Relaxed structures from a DFT study of AlCl2I adsorbed on Al-terminated NiAl(100)

They can include metastable forms and reference structures, such as a clean host or a free molecule. Learned potentials proposed many of the starting structures, and made any amorphous part.

A slab (Al49Cl2INi36), relaxed in rev-vdW-DF2 with the first 48 atoms held:
88
Lattice="10.3862 0 0 -3.9947 9.5872 0 0 0 27.5" pbc="T T F"
Al 1.997 0.4 6
Al 5.992 1.198 6
Al -0.399 1.997 6
Al 3.595 2.796 6
Al 7.59 3.595 6
Al 1.198 4.394 6
Al 5.193 5.193 6
Al -1.198 5.992 6
Al 2.796 6.791 6
Al 6.791 7.59 6
Al 0.399 8.389 6
Al 4.394 9.188 6
Ni 0 0 7.44
Ni 3.995 0.799 7.44
Ni 7.989 1.598 7.44
Ni 1.598 2.397 7.44
Ni 5.593 3.196 7.44
Ni -0.799 3.995 7.44
Ni 3.196 4.794 7.44
Ni 7.19 5.593 7.44
Ni 0.799 6.392 7.44
Ni 4.794 7.19 7.44
Ni -1.598 7.989 7.44
Ni 2.397 8.788 7.44
Al 1.997 0.4 8.881
Al 5.992 1.198 8.881
Al -0.399 1.997 8.881
Al 3.595 2.796 8.881
Al 7.59 3.595 8.881
Al 1.198 4.394 8.881
Al 5.193 5.193 8.881
Al -1.198 5.992 8.881
Al 2.796 6.791 8.881
Al 6.791 7.59 8.881
Al 0.399 8.389 8.881
Al 4.394 9.188 8.881
Ni 0 0 10.321
Ni 3.995 0.799 10.321
Ni 7.989 1.598 10.321
Ni 1.598 2.397 10.321
Ni 5.593 3.196 10.321
Ni -0.799 3.995 10.321
Ni 3.196 4.794 10.321
Ni 7.19 5.593 10.321
Ni 0.799 6.392 10.321
Ni 4.794 7.19 10.321
Ni -1.598 7.989 10.321
Ni 2.397 8.788 10.321
Al 5.199 5.184 11.747
Al 2.797 6.775 11.746
Al 1.957 0.401 11.753
Al 5.99 1.186 11.764
Al -0.412 1.993 11.79
Al 3.567 2.831 11.766
Al 7.595 3.564 11.758
Al 1.19 4.403 11.784
Al -1.173 6.008 11.768
Al 6.809 7.592 11.76
Al 0.402 8.39 11.757
Al 4.427 9.196 11.755
Ni 3.919 0.849 13.116
Ni 5.57 3.151 13.177
Ni -0.834 4.016 13.236
Ni 7.236 5.55 13.168
Ni 4.8 7.179 13.185
Ni 2.469 8.76 13.168
Ni 7.938 1.536 13.328
Ni 1.583 2.4 13.276
Ni 3.2 4.826 13.292
Ni 0.843 6.439 13.318
Ni -1.572 8.035 13.276
Ni -3.978 9.569 13.353
Al 2.012 0.426 14.642
Al -0.431 2.031 14.605
Al 7.54 3.571 14.594
Al 1.168 4.394 14.61
Al 5.255 5.172 14.555
Al -1.189 6.026 14.602
Al 2.84 6.806 14.627
Al 6.807 7.508 14.562
Al 0.46 8.492 14.561
Al 4.411 9.144 14.64
Al 5.911 1.153 14.656
Al 3.604 2.864 14.693
Al 4.331 1.455 16.758
Cl 2.269 0.266 16.95
I 3.63 7.947 17.029
Cl 4.924 1.701 18.786

A slab (Al49Cl2INi36), relaxed in rev-vdW-DF2 with the first 48 atoms held:
88
Lattice="10.3862 0 0 -3.9947 9.5872 0 0 0 27.5" pbc="T T F"
Al 1.997 0.4 6
Al 5.992 1.198 6
Al -0.399 1.997 6
Al 3.595 2.796 6
Al 7.59 3.595 6
Al 1.198 4.394 6
Al 5.193 5.193 6
Al -1.198 5.992 6
Al 2.796 6.791 6
Al 6.791 7.59 6
Al 0.399 8.389 6
Al 4.394 9.188 6
Ni 0 0 7.44
Ni 3.995 0.799 7.44
Ni 7.989 1.598 7.44
Ni 1.598 2.397 7.44
Ni 5.593 3.196 7.44
Ni -0.799 3.995 7.44
Ni 3.196 4.794 7.44
Ni 7.19 5.593 7.44
Ni 0.799 6.392 7.44
Ni 4.794 7.19 7.44
Ni -1.598 7.989 7.44
Ni 2.397 8.788 7.44
Al 1.997 0.4 8.881
Al 5.992 1.198 8.881
Al -0.399 1.997 8.881
Al 3.595 2.796 8.881
Al 7.59 3.595 8.881
Al 1.198 4.394 8.881
Al 5.193 5.193 8.881
Al -1.198 5.992 8.881
Al 2.796 6.791 8.881
Al 6.791 7.59 8.881
Al 0.399 8.389 8.881
Al 4.394 9.188 8.881
Ni 0 0 10.321
Ni 3.995 0.799 10.321
Ni 7.989 1.598 10.321
Ni 1.598 2.397 10.321
Ni 5.593 3.196 10.321
Ni -0.799 3.995 10.321
Ni 3.196 4.794 10.321
Ni 7.19 5.593 10.321
Ni 0.799 6.392 10.321
Ni 4.794 7.19 10.321
Ni -1.598 7.989 10.321
Ni 2.397 8.788 10.321
Al 1.984 0.398 11.773
Al 5.984 1.193 11.753
Al -0.396 2.01 11.784
Al 3.586 2.785 11.761
Al 7.602 3.597 11.751
Al 1.2 4.382 11.783
Al 5.204 5.199 11.751
Al -1.198 6.001 11.762
Al 2.785 6.782 11.762
Al 6.79 7.601 11.767
Al 0.398 8.383 11.784
Al 4.405 9.19 11.771
Ni 7.963 1.6 13.213
Ni 5.605 3.2 13.166
Ni 3.237 4.782 13.215
Ni 7.214 5.587 13.249
Ni 4.769 7.174 13.213
Ni 2.404 8.788 13.222
Ni 0 0.045 13.318
Ni 3.966 0.777 13.255
Ni 1.617 2.356 13.316
Ni -0.821 4.049 13.273
Ni 0.773 6.379 13.284
Ni -1.584 7.997 13.297
Al 6.747 7.581 14.545
Al 5.976 1.211 14.593
Al -0.448 2.055 14.616
Al 3.653 2.803 14.588
Al 7.556 3.573 14.593
Al 1.238 4.379 14.601
Al 5.217 5.184 14.604
Al 2.801 6.769 14.6
Al 4.372 9.187 14.614
Al 1.999 0.378 14.675
Al -1.215 6.009 14.661
Al 0.478 8.393 14.679
Cl 1.989 0.331 17.021
Al -0.123 8.485 17.131
I -1.375 6.034 17.389
Cl 0.787 8.925 18.997

A slab (Al49Cl2INi36), relaxed in rev-vdW-DF2 with the first 48 atoms held:
88
Lattice="10.3862 0 0 -3.9947 9.5872 0 0 0 27.5" pbc="T T F"
Al 1.997 0.4 6
Al 5.992 1.198 6
Al -0.399 1.997 6
Al 3.595 2.796 6
Al 7.59 3.595 6
Al 1.198 4.394 6
Al 5.193 5.193 6
Al -1.198 5.992 6
Al 2.796 6.791 6
Al 6.791 7.59 6
Al 0.399 8.389 6
Al 4.394 9.188 6
Ni 0 0 7.44
Ni 3.995 0.799 7.44
Ni 7.989 1.598 7.44
Ni 1.598 2.397 7.44
Ni 5.593 3.196 7.44
Ni -0.799 3.995 7.44
Ni 3.196 4.794 7.44
Ni 7.19 5.593 7.44
Ni 0.799 6.392 7.44
Ni 4.794 7.19 7.44
Ni -1.598 7.989 7.44
Ni 2.397 8.788 7.44
Al 1.997 0.4 8.881
Al 5.992 1.198 8.881
Al -0.399 1.997 8.881
Al 3.595 2.796 8.881
Al 7.59 3.595 8.881
Al 1.198 4.394 8.881
Al 5.193 5.193 8.881
Al -1.198 5.992 8.881
Al 2.796 6.791 8.881
Al 6.791 7.59 8.881
Al 0.399 8.389 8.881
Al 4.394 9.188 8.881
Ni 0 0 10.321
Ni 3.995 0.799 10.321
Ni 7.989 1.598 10.321
Ni 1.598 2.397 10.321
Ni 5.593 3.196 10.321
Ni -0.799 3.995 10.321
Ni 3.196 4.794 10.321
Ni 7.19 5.593 10.321
Ni 0.799 6.392 10.321
Ni 4.794 7.19 10.321
Ni -1.598 7.989 10.321
Ni 2.397 8.788 10.321
Al 1.981 0.395 11.752
Al 5.993 1.213 11.786
Al -0.414 1.991 11.758
Al 3.605 2.81 11.763
Al 7.587 3.575 11.786
Al 1.207 4.399 11.754
Al 5.205 5.192 11.772
Al -1.209 5.988 11.769
Al 2.798 6.796 11.783
Al 6.793 7.582 11.763
Al 0.412 8.399 11.759
Al 4.396 9.184 11.764
Ni 3.95 0.815 13.207
Ni 1.587 2.392 13.172
Ni -0.774 3.992 13.21
Ni 0.785 6.396 13.225
Ni -1.565 8.006 13.204
Ni 10.358 0.003 13.273
Ni 8.007 1.536 13.308
Ni 5.576 3.236 13.326
Ni 3.224 4.814 13.26
Ni 7.189 5.543 13.306
Ni 4.786 7.185 13.283
Ni 2.425 8.804 13.274
Al 6.849 7.59 14.531
Al 1.978 0.405 14.604
Al 5.941 1.208 14.606
Al -0.365 2.023 14.598
Al 3.539 2.79 14.595
Al 7.637 3.545 14.619
Al 1.21 4.382 14.591
Al -1.18 5.992 14.613
Al 0.396 8.417 14.598
Al 5.19 5.223 14.676
Al 2.711 6.78 14.661
Al 4.405 9.15 14.673
Cl 5.231 5.412 17.019
Cl 4.528 9 17.017
Al 3.394 6.915 17.08
I 2.396 6.722 19.369

A slab (Al49Cl2INi36), relaxed in rev-vdW-DF2 with the first 48 atoms held:
88
Lattice="10.3862 0 0 -3.9947 9.5872 0 0 0 27.5" pbc="T T F"
Al 1.997 0.4 6
Al 5.992 1.198 6
Al -0.399 1.997 6
Al 3.595 2.796 6
Al 7.59 3.595 6
Al 1.198 4.394 6
Al 5.193 5.193 6
Al -1.198 5.992 6
Al 2.796 6.791 6
Al 6.791 7.59 6
Al 0.399 8.389 6
Al 4.394 9.188 6
Ni 0 0 7.44
Ni 3.995 0.799 7.44
Ni 7.989 1.598 7.44
Ni 1.598 2.397 7.44
Ni 5.593 3.196 7.44
Ni -0.799 3.995 7.44
Ni 3.196 4.794 7.44
Ni 7.19 5.593 7.44
Ni 0.799 6.392 7.44
Ni 4.794 7.19 7.44
Ni -1.598 7.989 7.44
Ni 2.397 8.788 7.44
Al 1.997 0.4 8.881
Al 5.992 1.198 8.881
Al -0.399 1.997 8.881
Al 3.595 2.796 8.881
Al 7.59 3.595 8.881
Al 1.198 4.394 8.881
Al 5.193 5.193 8.881
Al -1.198 5.992 8.881
Al 2.796 6.791 8.881
Al 6.791 7.59 8.881
Al 0.399 8.389 8.881
Al 4.394 9.188 8.881
Ni 0 0 10.321
Ni 3.995 0.799 10.321
Ni 7.989 1.598 10.321
Ni 1.598 2.397 10.321
Ni 5.593 3.196 10.321
Ni -0.799 3.995 10.321
Ni 3.196 4.794 10.321
Ni 7.19 5.593 10.321
Ni 0.799 6.392 10.321
Ni 4.794 7.19 10.321
Ni -1.598 7.989 10.321
Ni 2.397 8.788 10.321
Al 2.002 0.416 11.759
Al 6.001 1.212 11.763
Al -0.395 2.001 11.782
Al 3.609 2.803 11.786
Al 7.584 3.606 11.772
Al 1.195 4.394 11.765
Al 5.176 5.183 11.786
Al -1.207 5.99 11.763
Al 2.797 6.774 11.758
Al 6.791 7.579 11.768
Al 0.402 8.372 11.751
Al 4.395 9.198 11.754
Ni 4.026 0.762 13.206
Ni 4.782 7.213 13.209
Ni -1.595 8.026 13.201
Ni 2.397 8.775 13.174
Ni -3.985 9.577 13.224
Ni 7.997 1.633 13.26
Ni 1.602 2.427 13.274
Ni 5.636 3.197 13.327
Ni -0.801 3.986 13.283
Ni 3.132 4.784 13.308
Ni 7.144 5.574 13.308
Ni 0.814 6.367 13.273
Al -1.22 6.047 14.53
Al 2.025 0.406 14.599
Al 6.008 1.145 14.595
Al 3.624 2.751 14.606
Al 5.129 5.219 14.62
Al 2.809 6.832 14.598
Al 6.784 7.609 14.614
Al 0.411 8.374 14.604
Al 4.378 9.194 14.591
Al -0.377 1.914 14.659
Al 7.618 3.606 14.676
Al 1.159 4.39 14.673
Cl 7.776 3.717 17.018
Cl 0.975 4.449 17.015
Al -0.516 2.601 17.075
I -0.305 1.595 19.36

A slab (Al49Cl2INi36), relaxed in rev-vdW-DF2 with the first 48 atoms held:
88
Lattice="10.3862 0 0 -3.9947 9.5872 0 0 0 27.5" pbc="T T F"
Al 1.997 0.4 6
Al 5.992 1.198 6
Al -0.399 1.997 6
Al 3.595 2.796 6
Al 7.59 3.595 6
Al 1.198 4.394 6
Al 5.193 5.193 6
Al -1.198 5.992 6
Al 2.796 6.791 6
Al 6.791 7.59 6
Al 0.399 8.389 6
Al 4.394 9.188 6
Ni 0 0 7.44
Ni 3.995 0.799 7.44
Ni 7.989 1.598 7.44
Ni 1.598 2.397 7.44
Ni 5.593 3.196 7.44
Ni -0.799 3.995 7.44
Ni 3.196 4.794 7.44
Ni 7.19 5.593 7.44
Ni 0.799 6.392 7.44
Ni 4.794 7.19 7.44
Ni -1.598 7.989 7.44
Ni 2.397 8.788 7.44
Al 1.997 0.4 8.881
Al 5.992 1.198 8.881
Al -0.399 1.997 8.881
Al 3.595 2.796 8.881
Al 7.59 3.595 8.881
Al 1.198 4.394 8.881
Al 5.193 5.193 8.881
Al -1.198 5.992 8.881
Al 2.796 6.791 8.881
Al 6.791 7.59 8.881
Al 0.399 8.389 8.881
Al 4.394 9.188 8.881
Ni 0 0 10.321
Ni 3.995 0.799 10.321
Ni 7.989 1.598 10.321
Ni 1.598 2.397 10.321
Ni 5.593 3.196 10.321
Ni -0.799 3.995 10.321
Ni 3.196 4.794 10.321
Ni 7.19 5.593 10.321
Ni 0.799 6.392 10.321
Ni 4.794 7.19 10.321
Ni -1.598 7.989 10.321
Ni 2.397 8.788 10.321
Al 1.989 0.396 11.745
Al 6.001 1.191 11.747
Al 3.6 2.801 11.74
Al 1.204 4.398 11.75
Al -0.402 1.981 11.757
Al 7.561 3.613 11.761
Al 5.194 5.205 11.79
Al -1.209 5.993 11.766
Al 2.829 6.777 11.781
Al 6.77 7.597 11.774
Al 0.403 8.391 11.768
Al 4.406 9.181 11.786
Ni 3.992 0.804 13.186
Ni 7.969 1.634 13.198
Ni 1.619 2.39 13.19
Ni -0.83 3.982 13.171
Ni 0.788 6.416 13.167
Ni -1.609 7.984 13.197
Ni 2.401 8.755 13.23
Ni 0.043 0 13.336
Ni 5.561 3.163 13.265
Ni 3.205 4.738 13.28
Ni 7.195 5.653 13.286
Ni 4.827 7.209 13.369
Al 2.066 0.415 14.6
Al 5.998 1.158 14.561
Al -0.405 2.034 14.579
Al 3.585 2.764 14.623
Al 7.567 3.604 14.591
Al 1.16 4.401 14.553
Al 5.2 5.169 14.613
Al 2.758 6.759 14.615
Al 4.376 9.245 14.605
Al -1.151 5.908 14.661
Al 6.84 7.608 14.696
Al 0.397 8.395 14.709
Al -0.838 7.296 16.792
I 2.755 1.773 17.031
Cl -3.216 7.808 16.982
Cl -0.249 7.182 18.829
